Calculated properties

RPBE run on Sb2RuFeO6 (R3) finished: N(E) within ~0.2 eV of EF = 0.642 states/eV per atom, spin polarization near EF = 30.35 %, largest on-site spin moment = 3.646 μ_B
DFT-r2SCAN run on Cd8Se3Te5 (Pm), Pm order with 46% unlike pairs finished: a-axis lattice constant = 7.838 Å, cell parameter along the b axis = 4.530 Å, c = 15.01 Å, ρ_calc = 5.615 g/cc, average nearest-neighbor distance = 2.726 Å, angle β between the conventional lattice vectors a and c = 100.1 °
DFT (LDA) run on ZrSiO4 (P-42_1m), under 2.5 GPa finished: calculated bandgap energy = 2.6 eV [experimental value: ZrSiO4 (phase not stated) at ambient pressure: band gap 6.5 eV]
PBE+U run on Cu3Al3VO8 (R-3m) finished: largest on-site spin moment = 1.810 μ_B
PBE+D3(BJ) run on AsTaF8 (Cmmm) finished: calculated bandgap energy = 2.8 eV
GFN1-xTB (tight binding) run on InGa5PAs5 (Cm), (010) plane strained biaxially by +3% finished: V/N = 25 A^3/atom
MACE-MPA-0 (machine-learned potential) run on ordered PtNiSi0.5Ge1.5 (Pm) finished: Voigt–Reuss–Hill shear modulus = 54.73 GPa, modulus of elasticity (Hill average) = 145.5 GPa
DFT-PBEsol run on CsBaI3 (Pnma) finished: ρ_calc = 4.477 g/cc, average nearest-neighbor distance = 3.494 Å, a-axis lattice constant = 9.089 Å, cell parameter along the b axis = 5.249 Å, c = 20.24 Å, average distance from the Ba site to its 6 nearest neighbors = 3.477 Å [experimental value: CsBaI3 (phase not stated): density 4.8 g/cm³ (single crystal, Eu-doped)]
DFT-PBEsol run on SrZnOsO4 (I4mm), under 1.5 GPa finished: a-axis lattice constant = 3.770 Å, c = 12.48 Å, ρ_calc = 7.622 g/cc, average nearest-neighbor distance = 1.975 Å, shortest O–X distance (X in the first shell) = 1.886 Å, longest O bond length in the first coordination shell = 2.146 Å
DFT-PBE run on TaW2CuAl7 (Cm) finished: ΔHf = -0.1 eV/atom
LAK run on GaAs (P63/mmc) finished: N(E) within ~0.2 eV of EF = 0.412 states/eV per atom, energy relative to zinc blende = 592.7 meV atom⁻¹
PET-OMat-S (machine-learned potential) run on L10 NiCu, (001) plane strained biaxially by -0.8% finished: V/N = 11 A^3/atom
PBE+D3 run on GaAlNP (P3m1), under 6 GPa finished: V/N = 15 A^3/atom
DFT-PBEsol run on PdNi3Ge4 (Pm), at 6 GPa finished: N(E) within ~0.2 eV of EF = 0.321 states/eV per atom
DFT-r2SCAN run on CoPtGe2 (P2_1) finished: N(E) within ~0.2 eV of EF = 0.415 states/eV per atom
DFT-PBE run on CdS (P63/mmc), +3% biaxial strain in the (11-20) plane finished: strain component in the direction normal to (11-20) = -2.927 %